Simulation summary

Within r2SCAN, a neutral Mo vacancy (site 1 of 3) in WMo3C2 [P2] (24-atom cell) is found to have a N(E) within ~0.4 eV of E_F of 0.496 states/eV per atom.